Calculated properties

rhombohedral Ca₂HfZrS₆ (space group #146), neutral Zrᵢ center, relative to the pure elements, supercell of 30 atoms
functional: DFT-PBE
energy of formation: -1.00 eV

monoclinic Sb₂SSeI₂ (space group #11), neutral V(Se) center, relative to the pure elements, supercell of 24 atoms
functional: PBEsol+D3(BJ)
remark: doubtful: it includes the strain energy of another functional's geometry
energy of formation: 1.61 eV

rhombohedral Sb₂Te₃ (space group #166), atomically thin sheet, thickness of 3 layers
functional: PBE+D3(BJ)
calculated minimum vertical band gap: 0.268 eV

CdMg3Se4 (space group P-43m)
functional: DFT-PBE
V/N: 27.6 Å³ per atom

MgZnSn2O6 (space group R3), neutral O vacancy (site 1 of 2), 40-atom cell, from the pure elements
functional: DFT-PBEsol
energy of formation: 3.86 eV

monoclinic HfNbS₄ (space group #10), Sb(Nb) center, 1 in every 4 substituted
functional: DFT (LDA)
remark: doubtful: it includes the strain energy of another functional's geometry
energy of substitution: 2.67 eV

orthorhombic VS (100) surface (space group #62), t_film = 11.7 Å
functional: DFT-PBEsol
density of states N(E) averaged over approximately EF ± 0.2 eV: 0.864 states/eV per atom

Sn2CGe (space group R3m), (11-20) surface, 7.8 Å film
functional: DFT-PBEsol
γ_surf: 0.64 J m-2

AgAl4 (space group R-3m), (10-11) surface, 5.0 Å film
functional: MACE-MPA-0 (machine-learned potential)
γ_surf: 0.78 J m-2

3C-GaP (110) surface, t_film = 9.6 Å
functional: DFT-PBEsol
calculated minimum vertical band gap: 1.603 eV
experiment: bulk GaP (zincblende, F-43m): smallest direct gap 2.89 eV (0 K)

TaWMoS6, neutral S vacancy (next to 1 Ta and 2 W) in a sheet, 27-atom cell
functional: DFT-PBEsol
WF: 5.76 eV

CrIBr₂, atomically thin sheet
functional: hybrid DFT (HSE06)
net magnetic moment μ: 0.75 μB per atom

WMoS2Te2 (space group Cm), sheet, 1 layer
functional: GLLB-SC
CBM effective mass: 0.47 m_e

monoclinic WTi₃Si₃Ge (space group #6), Al(Si) center (next to 4 Ge, 2 Si, 4 Ti and 2 W), doped with 16.7% aluminum
functional: DFT-PBEsol
density of states N(E) averaged over approximately EF ± 0.4 eV: 0.582 states/eV per atom

tetragonal InBP₂ (space group #115), Ge(B) center, 1 in every 8 substituted
functional: optB88-vdW
calculated E_gap (HOMO-LUMO): 0.000 eV

rhombohedral Ta₄NbC₅ (space group #166)
functional: DFT (LDA)
unit cell dimension a: 3.123 Å
length of lattice vector c: 38.24 Å

orthorhombic Ta₂HfSi₆ (001) surface (space group #21), t_film = 6.6 Å
functional: DFT-PBE
WF: 4.22 eV

α-Fe (001) surface, t_film = 12.6 Å
functional: DFT-PBE
remark: doubtful: it includes the strain energy of another functional's geometry
γ_surf: 2.59 J m-2
experiment: Fe (δ, Im-3m): mean surface energy 2.08 J/m² (polycrystal)

hexagonal Ba₃ZrRu₂O₉ (space group #194), neutral V(Ru) center, relative to the pure elements, supercell of 30 atoms
functional: MACE-MPA-0 (machine-learned potential)
energy of formation: 3.43 eV

tetragonal Cd₃SeTe₂ (100) surface (space group #119), t_film = 9.0 Å
functional: GLLB-SC
calculated minimum vertical band gap: 2.357 eV

monoclinic Zr₂Sn₂S₇Se (space group #8), neutral Snᵢ center, relative to the pure elements, supercell of 24 atoms
functional: DFT (r2SCAN)
energy of formation: -0.26 eV

tetragonal CoAg₂Cu (110) surface (space group #99), t_film = 7.7 Å
functional: DFT-PBEsol
WF: 4.49 eV

orthorhombic CsSi (001) surface (space group #63), t_film = 9.7 Å
functional: AM05
remark: doubtful: it includes the strain energy of another functional's geometry
γ_surf: 0.27 J m-2

trigonal BaSr₂Hg₃ (space group #164)
functional: SevenNet-l3i5 (machine-learned potential)
bulk elastic modulus: 25 GPa